Computed values

1. cubic dititanium carbide(110) surface, top layer a half-occupied layer of Ti2C, then Ti2C and Ti2C: r²SCAN surface energy 3.03 J/m²